HSE06 gives VNa3SSe3 [R3m, #160] a crystal density of 1.871 g/cm³, a mean nearest-neighbor separation of 2.435 angstrom, a lattice parameter a of 9.765 angstrom, a unit-cell parameter c of 12.54 angstrom and a Na-site bond length averaged over the 4 nearest neighbours of 2.875 angstrom. r2SCAN predicts that Au3Ge [Pmmn, #59] has a crystal density of 15.50 g/cm³, a mean nearest-neighbor separation of 2.839 angstrom, a lattice parameter a of 4.901 angstrom, a cell length b of 5.845 angstrom, a unit-cell parameter c of 4.964 angstrom and an Au-site bond length averaged over the 12 nearest neighbours of 2.931 angstrom.